First-principles data

We ran DD-RSH-CAM with spin-orbit coupling on BRbS3 (No. 14) and found that its calculated Eg^dir − Eg (DD-RSH-CAM) is 0.09 eV. We ran r²SCAN+rVV10 on ordered K0.5Na0.5Si4 (No. 14) and found that its E_form is 0.03 eV per atom. We ran r²SCAN on PdSnY (No. 189) and found that its E_form is -0.98 eV per atom. We ran r²SCAN on cubic strontium chromite and found that its density is 5.63 g/cm3, its cohesive energy is 5.44 eV per atom and its density of states at the Fermi level is 0.45 per eV per atom.